At the HSE06 level, YNaO2 in P63/mmc, No. 194 shows a net spin moment of 0.00 μ_B/atom. At the r2SCAN level, filled skutterudite Fe4UP12 shows a net spin moment of 0.12 μ_B/atom. In experiments on it, the saturation moment per atom is 0.112 μB (filled skutterudite, single crystal, 1.9 K, magnetisation reached at 3 T). At the r2SCAN level, NbGaSi2N4 in P-6m2, No. 187 shows a net spin moment of 0.02 μ_B/atom. At the r2SCAN level, Ga3Zr in I4/mmm, No. 139 shows a net spin moment of 0.00 μ_B/atom. At the r2SCAN level, CaLiB9 in P4/mmm, No. 123 shows a net spin moment of 0.00 μ_B/atom. According to r2SCAN, GaNiSb in R-3m, No. 166 has a net spin moment of 0.00 μ_B/atom. According to r2SCAN, NaGaPO4F in C2/c, No. 15 has a net spin moment of 0.00 μ_B/atom. At the r2SCAN level, Ti6ScNaN8 in Fm-3m, No. 225 shows a net spin moment of 0.00 μ_B/atom. According to r2SCAN, V4BaC4 in Cmcm, No. 63 has a net spin moment of 0.00 μ_B/atom. At the r²SCAN+rVV10 level, Zn5S3F4 in C2221, No. 20 shows a net spin moment of 0.00 μ_B/atom. According to PBEsol, ReTa2B2 in Pmmn, No. 59 has a net spin moment of 0.00 μ_B/atom. At the HSE06 level, Ta2MgO6 in Fddd, No. 70 shows a net spin moment of 0.00 μ_B/atom. At the r2SCAN level, SnTi2B3 in P-3m1, No. 164 shows a net spin moment of 0.00 μ_B/atom. At the vdW-DF3-opt2 level, Si31P2Se31S32 in P1, No. 1 shows a net spin moment of 0.00 μ_B/atom. According to r2SCAN, beta-BiCsS2 has a net spin moment of 0.00 μ_B/atom. According to r2SCAN, Al16Ni31Hf16Mg in I-43m, No. 217 has a net spin moment of 0.00 μ_B/atom. According to r2SCAN, Hg2Ag7 in P-3m1, No. 164 has a net spin moment of 0.00 μ_B/atom. According to r²SCAN+D4, Ac2FrSbTe2 in P63/mmc, No. 194 has a net spin moment of 0.00 μ_B/atom. At the r2SCAN level, Al6C5 in C2/m, No. 12 shows a net spin moment of 0.00 μ_B/atom. At the r2SCAN level, Nb6Si5 in Ccce, No. 68 shows a net spin moment of 0.00 μ_B/atom. At the r²SCAN+rVV10 level, CdBi6Y7Pb2Te24 in R3m, No. 160 shows a net spin moment of 0.00 μ_B/atom. According to r²SCAN+rVV10, Mg3CdO2F6 in R-3, No. 148 has a net spin moment of 0.00 μ_B/atom. According to r²SCAN+rVV10, BiAgBa2 in Fm-3m, No. 225 has a net spin moment of 0.00 μ_B/atom. At the r²SCAN+rVV10 level, chalcopyrite GaAlAs2 in I-42d shows a net spin moment of 0.00 μ_B/atom.